First-principles data

formula  symmetry  system  method  remark  binding energy of the solute–vacancy pair (positive values mean binding) [eV]
NiSi₂  Fm-3m  vacancy-mediated lithium diffusion, on the Si sublattice, in a pair with one Si vacancy  PBEsol on r2SCAN geometries  not checked against measurements; may not be converged with the cell's size  -0.25
RuSi  Pm-3m  vacancy-mediated rhodium diffusion, on the Si sublattice, in a pair with one Si vacancy  optB86b-vdW on r2SCAN geometries  not checked against measurements  0.03
Pd₂Si  P-62m  vacancy-mediated cobalt diffusion, on the Pd sublattice, in a pair with one Pd vacancy  optB86b-vdW on r2SCAN geometries  not checked against measurements  0.16
Mo₃Si  Pm-3n  vacancy-mediated gallium diffusion, on the Mo sublattice, in a pair with one Mo vacancy  PBEsol on r2SCAN geometries  not checked against measurements  0.68
Ni₃Si  Pm-3m  vacancy-mediated zirconium diffusion, on the Ni sublattice, in a pair with one Ni vacancy  optB86b-vdW on r2SCAN geometries  not checked against measurements  0.65
Ru₂Al₃  I4/mmm  vacancy-mediated cobalt diffusion, on the Ru sublattice, in a pair with one Ru vacancy  optB86b-vdW on r2SCAN geometries  not checked against measurements  0.11
W2C  P-31m  In migration by the vacancy mechanism, on W's site, paired with a vacancy of W  PBEsol on r2SCAN geometries  not checked against measurements; the host rearranges differently round the pair and the lone vacancy  0.86
Ni₂Al₃  P-3m1  vacancy-mediated chromium diffusion, on the Ni sublattice, in a pair with one Ni vacancy  RPBE on r2SCAN geometries  not checked against measurements  0.33
Ti₂CN  I4₁/amd  vacancy-mediated bismuth diffusion, ordered alloy, substitutional on the Ti site, paired with a Ti vacancy  r²SCAN  not checked against measurements  0.43
TaC  Fm-3m  vacancy-mediated gallium diffusion, on the C sublattice, in a pair with one C vacancy  PBEsol on r2SCAN geometries  not checked against measurements  0.07
RhSi  Pnma  Ni migration by the vacancy mechanism, on Si's site, paired with a vacancy of Si, axes b < a < c  PBEsol on r2SCAN geometries  not checked against measurements  0.14
Mo₂C  Pbcn  vacancy-mediated tin diffusion, Mo-site substitution plus Mo vacancy, a < c < b cell convention  RPBE on r2SCAN geometries  not checked against measurements; the host rearranges differently round the pair and the lone vacancy  1.48
TiAl₃  I4/mmm  vacancy-mediated cadmium diffusion, on the Al sublattice, in a pair with one Al vacancy  RPBE on r2SCAN geometries  not checked against measurements; the host rearranges differently round the pair and the lone vacancy; in the lowest pair an atom of Ti has filled the Al vacancy and left its own site empty  0.19
V₂AlC  P6₃/mmc  vacancy-mediated magnesium diffusion, on the Al sublattice, in a pair with one Al vacancy  RPBE on r2SCAN geometries  not checked against measurements  -0.04
Ta₂AlC  P6₃/mmc  vacancy-mediated magnesium diffusion, on the Al sublattice, in a pair with one Al vacancy  optB86b-vdW on r2SCAN geometries  not checked against measurements  -0.06
ScAl  Pm-3m  vacancy-mediated rhenium diffusion, from substitutional Re on the Sc sublattice plus an Sc vacancy, the most stable pair having Re on an Al site  optB86b-vdW on r2SCAN geometries  not checked against measurements; the host rearranges differently round the pair and the lone vacancy  0.89
TiN  Fm-3m  Sn migration by the vacancy mechanism, on N's site, paired with a vacancy of N  optB86b-vdW on r2SCAN geometries  not checked against measurements  0.25
ZrSi2  Cmcm  Sn migration by the vacancy mechanism, on Si's site, paired with a vacancy of Si, axes c < a < b  r²SCAN  not checked against measurements  0.04
RuTi  Pm-3m  vacancy-mediated rhodium diffusion, on the Ru sublattice, in a pair with one Ru vacancy  PBEsol on r2SCAN geometries  not checked against measurements  0.08
Mo₃Al  Pm-3n  vacancy-mediated lanthanum diffusion, on the Mo sublattice, in a pair with one Mo vacancy  PBEsol on r2SCAN geometries  not checked against measurements  2.81
Al₃Sc  Pm-3m  vacancy-mediated beryllium diffusion, on the Al sublattice, in a pair with one Al vacancy  r²SCAN  not checked against measurements  -0.05
ZrN  Fm-3m  vacancy-mediated cadmium diffusion, on the N sublattice, in a pair with one N vacancy  PBEsol on r2SCAN geometries  not checked against measurements  0.11
VN  P-6m2  vacancy-mediated palladium diffusion, on the N sublattice, in a pair with one N vacancy  PBEsol on r2SCAN geometries  not checked against measurements; the host rearranges differently round the pair and the lone vacancy  1.04
IrAl  Pm-3m  vacancy-mediated titanium diffusion, on the Ir sublattice, in a pair with one Ir vacancy  r²SCAN  not checked against measurements; the ideal crystal is unstable in this method  -0.06